Simulation summary

r2SCAN meta-GGA gives olivine-type lithium lutetium orthosilicate a hull distance of 0.0 meV per atom, a cohesive energy (E_coh) of 6.38 eV atom⁻¹ and a crystal density of 5.62 g/cc.
r²SCAN and r²SCAN+rVV10 gives Y2BaS4 (Pnma) an ε_inf of 5.48, a lattice contribution to the static dielectric constant of 8.36, a refractive index (RI) of 2.34, an optical anisotropy Δn of 0.060, a below-bandgap Fresnel reflectance of 0.161 and an α_e of 25.5 Å³ per formula unit.
r²SCAN+SOC predicts that hole-type charge carriers in silver aluminum ditelluride (I-42d) has a peak relaxation-time-normalized power factor at room temperature of 6.7 ×10¹⁰ W/(m K² s), a peak relaxation-time-normalized power factor at 600 K of 21 ×10¹⁰ W/(m K² s) and a peak relaxation-time-normalized power factor at 900 K of 34 ×10¹⁰ W/(m K² s).
r2SCAN meta-GGA gives the Co 2p level in Al5Co2 (P6_3/mmc) (reference: CoTe2, in space group 164) a binding energy E_B (E_F = 0) of 778.28 eV, a ΔBE of 0.22 eV, an initial-state BE shift of 0.19 eV and a BE shift due to core-hole screening of 0.03 eV.
r²SCAN+rVV10 gives La4N2Te2S (C2/m) (remark: without LO-TO splitting) a highest-frequency Γ mode without LO–TO splitting of 545 cm⁻¹.
r2SCAN meta-GGA gives ZrCuGe2 (P4/nmm) an axial thermal expansivity (1/a)(da/dT) at room temperature of 13.5 ppm/K, an α_b (300 K) of 13.5 ppm/K and a linear thermal expansion coefficient along the c axis at room temperature of 6.3 ppm/K.
r²SCAN+rVV10 predicts that rock-salt NaBr (Fm-3m) (at 300 K) has a phonon frequency below which 50% of the heat is carried for a grain size of 100 nm of 61 cm⁻¹ and a phonon frequency below which 90% of the heat is carried for a grain size of 100 nm of 94 cm⁻¹.
HSE06+SOC gives electrons in BaSrZn2O2Te2 (P3m1) a (S²σ/τ)_max at room temperature subject to abs(S) ≥ 100 μV/K of 1.9 ×10¹⁰ W/(m K² s) and a (S²σ/τ)_max at T = 600 K subject to abs(S) ≥ 100 μV/K of 48 ×10¹⁰ W/(m K² s).
HSE06+SOC gives electrons in the conduction band of lanthanum indium oxide (P6_3/mmc) a Seebeck coefficient S at T = 900 K and doping concentration 1e+18 cm⁻³ of -520 μV/K, a Seebeck coefficient S at T = 900 K and doping concentration 1e+19 cm⁻³ of -324 μV/K and a Seebeck coefficient S at T = 900 K and doping concentration 1e+20 cm⁻³ of -144 μV/K.
r2SCAN meta-GGA predicts that YBiMg2O6 (R3) has a frequency of the strongest Raman-active phonon of 621 cm⁻¹, an integrated intensity of the strongest Raman line as a percentage of the total of 44, a scattering efficiency of the most intense Raman band of 890 ×10⁻⁹ per cm per sr, a sum of the scattering efficiencies of all Raman lines of 2000 ×10⁻⁹ per cm per sr and an isotropic average of the electronic dielectric tensor of 4.19.
r2SCAN meta-GGA predicts that Cu3Sn (P63/mmc) has a temperature coefficient of resistivity at room temperature of 0.35 % per K, a specific electrical resistance at 77 K of 1.4 μΩ·cm, a lowest 8 nm nanowire resistivity among the three axes at room temperature of 16 μΩ·cm, a current-weighted electron mean free path at room temperature of 15 nm, a Drude scattering time τ at room temperature of 13 fs and an electronic heat conductivity λ_e at room temperature by the Wiedemann–Franz–Lorenz law of 100 W/(m K).
r²SCAN+SOC predicts that holes in TlInS2 (R-3m) (remark: The undoped crystal's own electrons and holes change the coefficient by 10 μV/K or more up to 10¹⁸ per cm³ at 900 K, and the second set's often at heavier doping and lower temperature too. Those values hang on the gap, and on giving electrons and holes the same relaxation time. r2SCAN usually makes a gap too narrow. HSE06 gives these bands a gap of 1.21 eV) has a peak relaxation-time-normalized power factor at room temperature of 7.0 ×10¹⁰ W/(m K² s), a peak relaxation-time-normalized power factor at 600 K of 16 ×10¹⁰ W/(m K² s) and a peak relaxation-time-normalized power factor at 900 K of 36 ×10¹⁰ W/(m K² s).